Simulation summary

When O$_2$ adsorbed at the a-Si$_3$N$_4$ surface with 4.3 nm⁻² NH$_2$ and 4.3 nm⁻² NH (associative (non-dissociative) adsorption at 0.86 nm⁻²) is calculated with r²SCAN+rVV10 (remark: one small patch, and a learned potential made the glass; the surface is metastable, as it has a lower form; at best metastable, as a reacted form is lower in r2SCAN+rVV10), the total Bader charge summed over the adsorbate atoms, net of nuclear charge is -0.03 e, the adsorbate-induced shift of the vacuum level is 0.03 eV and the absolute value of the Hirshfeld magnetic moment on the adsorbate is 1.96 μB.
We ran r²SCAN+rVV10 on Si$_2$H$_6$ adsorbed on a bare Si$_{0.5}$Ge$_{0.5}$(100) slab, p(2×2), dimers buckled (associative (non-dissociative) adsorption at 0.82 nm⁻²) (remark: one random arrangement of the alloy; at best metastable, as a reacted form is lower in r2SCAN+rVV10; some Bader basins are ill defined) and found that its total Bader charge summed over the adsorbate atoms, net of nuclear charge is -0.03 e.